DFT results

Formula	Space group	Method	Remark	Total magnetic moment per atom [Bohr magnetons per atom]
NiO2Sr	Cmcm	r2SCAN meta-GGA	-	0.00
Nb2PTe2	P-3m1	r2SCAN+rVV10	-	0.00
TlCuHgI4	I-4	HSE06 hybrid DFT	-	0.00
AlNaSe2	I4/mcm	r2SCAN+rVV10	-	0.00
Al2GaLi3O6	P4_32_12	r2SCAN meta-GGA	-	0.00
C2Cu2NTi4	P-3m1	r2SCAN meta-GGA	-	0.00
BiCdPRa	P4/nmm	r2SCAN+rVV10	-	0.00
TlReO4	I41/a	HSE06+D3	-	0.00
AsGe2Hf3Mo3	P-62m	r2SCAN meta-GGA	the magnetic order is undecided	0.09
NaPd2Si2	I4/mmm	r2SCAN meta-GGA	-	0.00
AlH6LiSr	F-43m	r2SCAN meta-GGA	-	0.00
ZnWO4·H2O	P-1	GGA-PBEsol	-	0.00
CsMoN4Nb	P6_3	r2SCAN meta-GGA	-	0.00
AlB2Li2	R-3m	GGA-PBE	-	0.00
lithium tellurite	P2_1/c	r2SCAN+rVV10	-	0.00
ClF13P2Sr2	C2	r2SCAN meta-GGA	-	0.00